DFT results

transition-state theory on optB88-vdW//r2SCAN+rVV10 gives the reaction HfCp(NMe2)3 → C11H22HfN3* + H* (by C-H scission; HfCp(NMe2)3 = (cyclopentadienyl)tris(dimethylamido)hafnium) at a full inhibitor layer of iodoethane (bound by EtI → C2H4* + I* + ½ H2; 2.7 per nm²) on bare (110) face of tungsten (10 Pa gas pressure, 1.48 nm² cell) (remark: not checked against measurements; an unconfirmed saddle; the inhibitors move aside, over an unknown barrier; with estimated vibrations) an Arrhenius activation energy of the surface reaction starting from the adsorbed state at 250 °C of 0.64 eV, a lg(k/s⁻¹) for the reaction starting from the adsorbed state, 250 °C of 2.0 and a log10 of the reaction probability per impingement at T = 250 °C of -9.3.
transition-state theory on ωB97M-V//r2SCAN+rVV10 gives the reaction O-H* + GaMe3 → O-GaMe2* + CH4 (GaMe3 = trimethylgallium) on amorphous Al2O3 surface with an OH density of 7.2 nm⁻² (10 Pa gas pressure, 1.11 nm² cell) (remark: r2SCAN+rVV10 missed its lab check on sticking probabilities; includes a surface proton's move; one patch of a glass that a learned potential made; the slab has a lower form) an Arrhenius activation energy of the surface reaction starting from the adsorbed state at 250 °C of 0.49 eV and a lg(k/s⁻¹) for the reaction starting from the adsorbed state, 250 °C of 8.2.
transition-state theory on r2SCAN+rVV10 predicts that the reaction N-H* + Ru(tmm)(CO)3 → N-Ru(CO)3(tmm·H)* (Ru(tmm)(CO)3 = tricarbonyl(trimethylenemethane)ruthenium) at a full inhibitor layer of CF3COOH (bound by CF3COOH + NH2* → C2O2F3* + NH3; 3.4 per nm²), less one molecule per cell, on amorphous Si3N4 film surface with NH2 and NH site densities of 4.3 and 4.3 nm⁻², respectively (10 Pa gas pressure, 1.16 nm² cell) (remark: not checked against measurements; from a constrained structure, not a true saddle; its edge-sharing tetrahedra may be unusually reactive; one patch of a glass that a learned potential made; the slab has a lower form; the true top may be higher; with estimated vibrations) has an Arrhenius activation energy of the surface reaction starting from the adsorbed state at 250 °C of 1.15 eV, a log10 of the attempt frequency for reaction from the adsorbed state in s⁻¹ at 250 °C of 13.2, a lg(k/s⁻¹) for the reaction starting from the adsorbed state, 250 °C of 2.1, a log10(k_rev/s⁻¹) at 250 °C of 8.5 and a log₁₀ of the forward reaction rate per surface site (s⁻¹) at 250 °C, back reaction ignored of -4.9.
transition-state theory on HSE06-D3(BJ)//r2SCAN+rVV10 predicts that the reaction Si-H* + Si2H6 → Si-SiH3* + SiH4 on Si(110), with one H on each top Si atom (1.25 nm² cell, gas at 10 Pa) (remark: r2SCAN+rVV10 missed its lab check on sticking probabilities) has an Arrhenius activation energy of the surface reaction starting from the adsorbed state at 250 °C of 2.26 eV, a lg(k/s⁻¹) for the reaction starting from the adsorbed state, 250 °C of -10.4, a log10(k_rev/s⁻¹) at 250 °C of -13.2 and a log10 of the reaction probability per impingement at T = 250 °C of -23.0.
transition-state theory on HSE06-D3(BJ)//r2SCAN+rVV10 gives the reaction O-H* + Ru(EtCp)2 → O-Ru(EtCp)* + EtCpH (Ru(EtCp)2 = bis(ethylcyclopentadienyl)ruthenium) at a full inhibitor layer of HCOOH (bound by HCOOH + OH* → CHO2* + H2O; 1.4 per nm²), less one molecule per cell, on methylated amorphous SiO2 with 2.8 Si-CH3/nm² and 1.4 OH/nm² (model of SiOCH) (10 Pa gas pressure, 1.45 nm² cell) (remark: not checked against measurements; one patch of a glass that a learned potential made; the slab may have a lower form; with estimated vibrations) an Arrhenius activation energy of the surface reaction starting from the adsorbed state at 250 °C of 2.56 eV, a lg(k/s⁻¹) for the reaction starting from the adsorbed state, 250 °C of -11.5, a log10(k_rev/s⁻¹) at 250 °C of 8.3, an Arrhenius desorption energy E_des of the gaseous product, T = 250 °C of 1.12 eV, a base-10 logarithm of the product desorption rate constant in s⁻¹ at 250 °C of 8.4 and a log10 of the reaction probability per impingement at T = 250 °C of -23.7.
transition-state theory on optB88-vdW//r2SCAN+rVV10 predicts that the reaction EtI → I* + C2H5* (EtI = iodoethane) on bare (110) face of molybdenum (10 Pa gas pressure, 1.12 nm² cell) (remark: r2SCAN+rVV10 missed its lab check on sticking probabilities; a lower path may exist; with estimated vibrations) has an Arrhenius activation energy of the surface reaction starting from the adsorbed state at 250 °C of 0.05 eV, a lg(k/s⁻¹) for the reaction starting from the adsorbed state, 250 °C of 11.4, a log10(k_rev/s⁻¹) at 250 °C of -5.9 and a log10 of the reaction probability per impingement at T = 250 °C of 0.0.
transition-state theory on rev-vdW-DF2//r2SCAN+rVV10 predicts that the reaction [C5H6O2]H* + MoO2Cl2 → [C5H6O2]MoOCl2(OH)* at a full inhibitor layer of acetylacetone (enol) (bound by Hacac → C5H7O2* + ½ H2; 2.5 per nm²) on bare Ru(0001) (1.57 nm² cell, gas at 10 Pa) (remark: not checked against measurements; with estimated vibrations) has an Arrhenius activation energy of the surface reaction starting from the adsorbed state at 400 °C of 0.07 eV, a lg(k/s⁻¹) for the reaction starting from the adsorbed state, 400 °C of 12.7, a log10(k_rev/s⁻¹) at 400 °C of 4.0 and a log₁₀ of the forward reaction rate per surface site (s⁻¹) at 400 °C, back reaction ignored of 3.9.
transition-state theory on rev-vdW-DF2//r2SCAN+rVV10 predicts that the reaction triazole → C2H2N3* + H* (by N-H scission; triazole = 1,2,4-triazole) on bare (111) face of copper (10 Pa gas pressure, 0.88 nm² cell) (remark: this method missed its lab check on sticking probabilities) has an Arrhenius activation energy of the surface reaction starting from the adsorbed state at 250 °C of 0.84 eV, a lg(k/s⁻¹) for the reaction starting from the adsorbed state, 250 °C of 4.9, a log10(k_rev/s⁻¹) at 250 °C of 3.5 and a log10 of the reaction probability per impingement at T = 250 °C of -5.3.
transition-state theory on rev-vdW-DF2//r2SCAN+rVV10 predicts that the reaction HfCl4 → HfCl3* + Cl* at a full inhibitor layer of ethanol (bound by EtOH → C2H5O* + ½ H2; 4.2 per nm²), less one molecule per cell, on bare (111) face of platinum (10 Pa gas pressure, 1.67 nm² cell) (remark: not checked against measurements; a lower path may exist; from a constrained structure, not a true saddle; the inhibitors move aside, over an unknown barrier; with estimated vibrations) has an Arrhenius activation energy of the surface reaction starting from the adsorbed state at 250 °C of 0.76 eV, a lg(k/s⁻¹) for the reaction starting from the adsorbed state, 250 °C of 5.8, a log10(k_rev/s⁻¹) at 250 °C of 11.8 and a log₁₀ of the forward reaction rate per surface site (s⁻¹) at 250 °C, back reaction ignored of 4.1.
transition-state theory on rev-vdW-DF2//r2SCAN+rVV10 gives the reaction O-[C3H9Si]* + HfCpCl3 → O-Hf(C5H5)Cl2* + [C3H9Si]Cl (HfCpCl3 = trichloro(cyclopentadienyl)hafnium) at a full inhibitor layer of (dimethylamino)trimethylsilane (bound by SiMe3(NMe2) + H* → SiC3H9* + C2H7N; 2.5 per nm²) on amorphous HfO2 with 6.7 OH per nm² (1.19 nm² cell, gas at 10 Pa) (remark: not checked against measurements; from a constrained structure, not a true saddle; one patch of a glass that a learned potential made; the products lie above the transition state; with estimated vibrations) an Arrhenius activation energy of the surface reaction starting from the adsorbed state at 250 °C of 0.81 eV, a lg(k/s⁻¹) for the reaction starting from the adsorbed state, 250 °C of 4.2 and a log10 of the reaction probability per impingement at T = 250 °C of -8.6.
transition-state theory on optB88-vdW//r2SCAN+rVV10 predicts that the reaction O-H* + hexyne → O-(hexyne·H)* (hexyne = 3-hexyne) on TiN(111) with a full monolayer of O at the next-layer N lattice sites and 1/3 ML H bonded to O (10 Pa gas pressure, 0.93 nm² cell) (remark: r2SCAN+rVV10 missed its lab check on sticking probabilities; a higher saddle may lie on the way; its electronic state is in doubt) has an Arrhenius activation energy of the surface reaction starting from the adsorbed state at 250 °C of 0.78 eV, a lg(k/s⁻¹) for the reaction starting from the adsorbed state, 250 °C of 5.0, a log10(k_rev/s⁻¹) at 250 °C of 2.2 and a log₁₀ of the forward reaction rate per surface site (s⁻¹) at 250 °C, back reaction ignored of 0.5.
transition-state theory on HSE06-D3(BJ)//r2SCAN+rVV10 predicts that the reaction N-H* + HfCp2Cl2 → N-Hf(C5H5)2Cl* + HCl (HfCp2Cl2 = dichlorobis(cyclopentadienyl)hafnium) on (3 NH2 + 1 NH3) per 4 top Al atoms on AlN(0001) (10 Pa gas pressure, 1.00 nm² cell) (remark: r2SCAN+rVV10 missed its lab check on sticking probabilities; a higher saddle may lie on the way; an upper limit; the polar slab has an unscreened field) has an Arrhenius activation energy of the surface reaction starting from the adsorbed state at 250 °C of 1.69 eV, a lg(k/s⁻¹) for the reaction starting from the adsorbed state, 250 °C of -3.9 and a log10 of the reaction probability per impingement at T = 250 °C of -14.8.
transition-state theory on r2SCAN+rVV10 gives the reaction O-H* + RuCpEt(CO)2 → O-RuEt(CO)2* + CpH (RuCpEt(CO)2 = dicarbonyl(cyclopentadienyl)(ethyl)ruthenium) on hydroxylated monoclinic ZrO2(-111), with 4.5 bridging OH per nm² (1.33 nm² cell, gas at 10 Pa) (remark: this method missed its lab check on sticking probabilities) an Arrhenius activation energy of the surface reaction starting from the adsorbed state at 250 °C of 1.19 eV, a log10 of the attempt frequency for reaction from the adsorbed state in s⁻¹ at 250 °C of 13.5, a lg(k/s⁻¹) for the reaction starting from the adsorbed state, 250 °C of 2.1, a log10(k_rev/s⁻¹) at 250 °C of 12.3 and a log10 of the reaction probability per impingement at T = 250 °C of -11.7.
transition-state theory on HSE06-D3(BJ)//r2SCAN+rVV10 gives the reaction Ru(CO)3(dmbd·H)* + H2 → RuH(CO)3* + dmbd·H2 on amorphous Ta2O5 with 4.7 OH per nm², carrying the product of O-H* + Ru(dmbd)(CO)3 → O-Ru(CO)3(dmbd·H)* (10 Pa gas pressure, 1.27 nm² cell) (remark: not checked against measurements; a higher saddle may lie on the way; one patch of a glass that a learned potential made; the precursor's own reaction is doubtful; the slab has a lower form) an Arrhenius activation energy of the surface reaction starting from the adsorbed state at 250 °C of 0.59 eV, a lg(k/s⁻¹) for the reaction starting from the adsorbed state, 250 °C of 5.0, a log10(k_rev/s⁻¹) at 250 °C of 5.7 and a log10 of the reaction probability per impingement at T = 250 °C of -7.2.
transition-state theory on HSE06-D3(BJ)//r2SCAN+rVV10 gives the reaction [C6H6N]* + MoCl5 → Cl* + [C6H6N]MoCl4 at a full inhibitor layer of aniline (bound by aniline + OH* → C6H6N* + H2O; 4.2 per nm²) on Cu2O(100) with a bridging OH density of 5.6 nm⁻², as a model of the native oxide on Cu (10 Pa gas pressure, 1.43 nm² cell) (remark: not checked against measurements; a surface atom is drawn up, over an unknown barrier; from a constrained structure, not a true saddle; its electronic state is in doubt; the adsorbed precursor is ionized, so this holds only at about one per cell; with estimated vibrations) an Arrhenius activation energy of the surface reaction starting from the adsorbed state at 400 °C of 2.17 eV and a lg(k/s⁻¹) for the reaction starting from the adsorbed state, 400 °C of -3.4.